Within HSE06, a nanosheet of molybdenum(IV) telluride (MoTe2) is found to have an E_vac − E_CBM of 3.48 eV.
Within PBE, a sheet of CrSBr is found to have an E_vac − E_CBM of 5.39 eV.
A nanosheet of HgGeTe2 was studied in RPBE (remark: doubtful), where its E_vac − E_CBM equals 4.84 eV.
A sheet of ZrNBr (+1% biaxial strain in its plane) was studied in TPSS, where its E_vac − E_CBM equals 4.63 eV.
A sheet of Sc2BiSbSe4Te2 was studied in r2SCAN (remark: doubtful), where its E_vac − E_CBM equals 3.10 eV.
Within r2SCAN+D3(BJ), a nanosheet of Sb2SeTe2 (uniaxial Δa/a0 = +1.5%, with a the shortest lattice vector) (remark: doubtful) is found to have an E_vac − E_CBM of 4.25 eV.
A nanosheet of Si3C5 was studied in r2SCAN (remark: doubtful), where its E_vac − E_CBM equals 4.10 eV.
A nanosheet of W2Se3S (ε_biax = +2.4% in plane) was studied in PBE (remark: doubtful), where its E_vac − E_CBM equals 3.85 eV.
Within r2SCAN, a nanosheet of SnSSe (remark: doubtful) is found to have an E_vac − E_CBM of 5.36 eV.
A nanosheet of zirconium(IV) telluride (ZrTe2) was studied in HSE06@PBE, where its E_vac − E_CBM equals 4.80 eV.
A nanosheet of Zr3SSe5 (lattice fixed to that of Pt3SSe5) was studied in RPBE, where its E_vac − E_CBM equals 5.06 eV.
A nanosheet of Sn2MgO3 (uniaxial Δa/a0 = +4%, with a the shortest lattice vector) was studied in PBE, where its E_vac − E_CBM equals 2.43 eV.
Within PBEsol, a nanosheet of dibismuth tritelluride (Bi2Te3) is found to have an E_vac − E_CBM of 4.43 eV.
A sheet of SnCdSe2 was studied in rSCAN (remark: doubtful), where its E_vac − E_CBM equals 4.02 eV.
Within HSE06@PBE, a sheet of W2MoS3Se3 (+3.6% uniaxial strain in its plane, at right angles to a shortest lattice vector) (remark: doubtful) is found to have an E_vac − E_CBM of 3.60 eV.
A nanosheet of tin(II) oxide (SnO) (uniaxial Δa/a0 = -0.5%, with a the shortest lattice vector) was studied in WC, where its E_vac − E_CBM equals 2.30 eV.